Simulation summary

1. N on O's site near the interface of amorphous HfO2 on amorphous InGaZn4O7, 0.8 Å into the amorphous InGaZn4O7 from interface 2, at a site bonded to 1 Hf + 1 In + 2 Zn: hybrid DFT (HSE06) (remark: one site in one model; a metastable level; the glass itself may hold the carrier; this method missed its lab check) ε_vert(0→-1) − E_VBM(a-InGaZn4O7) 2.78 eV, Franck-Condon shift in the final state of the 0 → -1 charge transition 1.25 eV, ε_vert(-1→0) − E_VBM(a-InGaZn4O7) 0.48 eV, Franck-Condon shift in the final state of the -1 → 0 charge transition 1.04 eV, mass-weighted atomic displacement on charge capture or emission, ΔQ (0/-1) 4.5 amu^½ Å
2. Zn on Al's site near the interface of amorphous Al2O3 on amorphous InGaZn4O7, 5.1 Å into the amorphous Al2O3 from interface 2, at a site bonded to 5 O: hybrid DFT (HSE06) (remark: one site in one model; a metastable level; this method missed its lab check; includes rebonding) ε_vert(0→-1) − E_VBM(a-InGaZn4O7) 2.78 eV, Franck-Condon shift in the final state of the 0 → -1 charge transition 1.73 eV, mass-weighted atomic displacement on charge capture or emission, ΔQ (0/-1) 5.5 amu^½ Å